DFT results

r2SCAN+U+rVV10 gives CsMoCl$_{4}$ (#123) a formation energy from the elements of -1.6 eV per atom.

r2SCAN+rVV10 gives Ni2O(OH)3 (Cm) (remark: the magnetic order is undecided) a maximum local magnetic moment of 1.37 Bohr magnetons, a magnetic polarization J of 0.00 T, an absolute DOS spin polarization at E$_{F}$ of 0.0 % and an E(lowest non-FM order) − E(FM) of -1 meV per magnetic atom.

PBEsol+DMFT at 600 K with a fixed double counting gives Fe$_{2}$Ni$_{2}$SiP (#11) (double counting: fixed, kelvin: 600) a percentage of magnetic-ion-derived states at the poorer edge of the DMFT gap E$_{g}$, reported as 0 if E$_{g}$ is zero or set by a wide band of 0.0 %.

r²SCAN predicts that Cs$_{3}$CdH$_{5}$ (#140) has a total magnetic moment per atom of 0.0 μ_B/atom.

r2SCAN+U predicts that Ag2HgTiF6 (#162) has a volume of 14 Å^3/atom.

r²SCAN gives Mn$_{2}$PdGe (#123) a transport spin polarization for the optimal current direction of 0.0 %, a largest altermagnetic splitting between spin-up and spin-down bands of 0.00 eV, an avg. altermagnetic splitting ΔE$_{avg}$ of 0.000 eV and an energy by which the lowest altermagnetic ordering is favored over its best non-AM competitor of -21.6 meV per magnetic atom.

GGA-PBEsol predicts that Sc3Pt3AlSi2 (P-62m) (compare: mixture) has a V$_{PBEsol}$ of 16.19 Å^3/atom and an E$_{f}$ (PBEsol) of -1.203 eV per atom.

GGA-PBE gives RbPN$_{2}$ (#166) a crystallographic density D$_{x}$ of 5.11 g/cm³, an energy relative to the most stable decomposition products of 767 meV per atom and an atomisation energy per atom of 3.42 eV per atom.